Computed values

rev-vdW-DF2 gives SiH3Cl(ads) → SiH2Cl(ads) + H(ads) on WSi2(112) (tetragonal, Si termination, W precoverage 18.5 nm⁻²) (slab cell with a surface area of 1.24 nm²) (remark: this method missed its lab check on clean surfaces' barriers; an adsorbed state may be short-lived; the surface itself rearranges; the layer rearranges into a higher form than its reference, and a lower one may exist; the layer is metastable; only an estimate, as no saddle converged; a reactant or product has no intact minimum) an activation energy of the reverse reaction from the separately adsorbed products of 1.44 eV.

optB88-vdW//rev-vdW-DF2 gives the dissociation of adsorbed NiCl2 into adsorbed NiCl and Cl on Ni/Si-terminated NiSi(111) with 2.6 preadsorbed H atoms per nm² (slab cell with a surface area of 1.16 nm²) (remark: the same calculation in rev-vdW-DF2 missed its lab check on clean surfaces' barriers; the layer rearranges into a higher form than its reference, and a lower one may exist) an activation energy of the reverse reaction from the separately adsorbed products of 0.72 eV, a transition-state level on the energy profile, with the gas-phase reactant as zero of -3.37 eV and an ETS(covered) − ETS(clean), both relative to the gas phase of 0.45 eV.